DFT results

At the HSE06+SOC level, the InₓAl₁₋ₓN (x = 0.25)/AlₓGa₁₋ₓN (x = 0.625) heterojunction, (101̄0) orientation, at the in-plane lattice constant of GaN (remark: this method failed a lab check: barrier for holes) shows a VBO (In₀.₂₅Al₀.₇₅N relative to Al₀.₆₂₅Ga₀.₃₇₅N) of 0.145 eV. At the HSE06+SOC level, the In₀.₃₁₂₅Al₀.₄₃₇₅Ga₀.₂₅N/AlN heterojunction, (0001) orientation, at the in-plane lattice constant of Al₀.₁₈₇₅Ga₀.₈₁₂₅N (remark: this method failed a lab check: barrier for holes) shows a VBO (In₀.₃₁₂₅Al₀.₄₃₇₅Ga₀.₂₅N relative to AlN) of 0.687 eV. According to HSE06+SOC, the InₓGa₁₋ₓN (x = 0.25)/InₓGa₁₋ₓN (x = 0.125) heterojunction, (101̄0) orientation, at the in-plane lattice constant of GaN (remark: this method failed a lab check: barrier for holes) has a VBO (In₀.₂₅Ga₀.₇₅N relative to In₀.₁₂₅Ga₀.₈₇₅N) of 0.0539 eV. According to a dielectric-dependent hybrid+SOC, the β-Ga₂O₃/β-Al₁.₂₅In₀.₂₅Ga₀.₅O₃ heterojunction, (001) orientation, at the in-plane lattice constant of β-Ga₂O₃ (remark: this method failed a lab check: barrier for holes) has a VBO (β-Ga₂O₃ relative to β-Al₁.₂₅In₀.₂₅Ga₀.₅O₃) of 0.231 eV. According to a dielectric-dependent hybrid+SOC, the β-Al₀.₂₅In₀.₅Ga₁.₂₅O₃/β-AlₓIn₁₋ₓGaO₃ (x = 0.5) heterojunction, (2̄01) orientation, at the in-plane lattice constant of β-Al₀.₅In₀.₅GaO₃ (remark: this method failed a lab check: barrier for holes) has a VBO (β-Al₀.₂₅In₀.₅Ga₁.₂₅O₃ relative to β-Al₀.₅In₀.₅GaO₃) of -0.0346 eV. At the a dielectric-dependent hybrid+SOC level, the Sr₀.₅Pb₀.₅Hf₀.₅Ti₀.₅O₃/KTaₓSb₁₋ₓO₃ (x = 0.5) heterojunction, (001) orientation, at the in-plane lattice constant of Sr₀.₅Pb₀.₅Hf₀.₅Ti₀.₅O₃ shows a VBO (Sr₀.₅Pb₀.₅Hf₀.₅Ti₀.₅O₃ relative to KTa₀.₅Sb₀.₅O₃) of 1.33 eV, a theoretical Eg(Sr₀.₅Pb₀.₅Hf₀.₅Ti₀.₅O₃) of 3.41 eV and a theoretical Eg(KTa₀.₅Sb₀.₅O₃) of 4.82 eV. According to a dielectric-dependent hybrid+SOC, the β-Al₀.₂₅In₀.₂₅Ga₁.₅O₃/β-AlInₓGa₁₋ₓO₃ (x = 0.25) heterojunction, (001) orientation, at the in-plane lattice constant of β-Ga₂O₃ (remark: this method failed a lab check: barrier for holes) has a VBO (β-Al₀.₂₅In₀.₂₅Ga₁.₅O₃ relative to β-AlIn₀.₂₅Ga₀.₇₅O₃) of 0.134 eV. At the HSE06+SOC level, the GaN/AlₓGa₁₋ₓN (x = 0.5625) heterojunction, (0001) orientation, at the in-plane lattice constant of Al₀.₅₆₂₅Ga₀.₄₃₇₅N (remark: this method failed a lab check: barrier for holes) shows a VBO (GaN relative to Al₀.₅₆₂₅Ga₀.₄₃₇₅N) of 0.495 eV.